First-principles data

* In<sub>7</sub>NP<sub>3</sub>As<sub>3</sub> (Imm2), neutral antisite arsenic on the phosphorus sublattice (site 1 of 3), 28 atoms per supercell: DFT (r2SCAN) theoretical energy separation between the highest filled and lowest empty states 0.149 eV
* Nb3Rh (Pm-3n), Co substituting for Nb, 1 in 24: r2SCAN+rVV10 density of states N(E) averaged over approximately E<sub>F</sub> ± 0.4 eV 0.858 states/eV per atom